Simulation summary

r²SCAN run on orthorhombic Y₃IrO (Cmcm, #63) finished: bulk modulus B = 103 GPa